First-principles data

Compound  Case  Functional  Remark  d33 [pm/V]  d31 [pm/V]  d32 [pm/V]  d15 [pm/V]  d24 [pm/V]  Effective thin-film piezoelectric constant d33,f, clamped in plane, along c [pm/V]
polar orthorhombic (Pca21) HfO2 with Al on 3.12% of the cation sites and F on 1.56% of the anion sites  stress-free, one quasi-random Hf31AlO63F cell, single domain, axis 1 the long one and 3 along the polarization as counted from fluorite  HSE06  not checked against measurements  -1.6  -5.3  -1.4  -5.1  5.1  -3.28